Calculated properties

* CSScZr (P-6m2): r2SCAN formation energy from the elements -1.53 eV atom⁻¹
* Fe2HfSc (P4/mmm): r2SCAN formation energy from the elements 0.01 eV atom⁻¹
* BrCl6Nb3S (P3m1): r2SCAN+rVV10 formation energy from the elements -1.59 eV atom⁻¹
* Rb3HgF6 (P21/c): r2SCAN formation energy from the elements -2.32 eV atom⁻¹
* AcB4Ga3O12 (R32): r2SCAN formation energy from the elements -2.58 eV atom⁻¹
* Ca2O6ScW (P21/c): r2SCAN+U formation energy from the elements -3.18 eV atom⁻¹
* Nb14PdRh (Cmmm): r2SCAN formation energy from the elements -0.11 eV atom⁻¹
* CoMg14MnO16 (P4/mmm): r2SCAN+U formation energy from the elements -2.86 eV atom⁻¹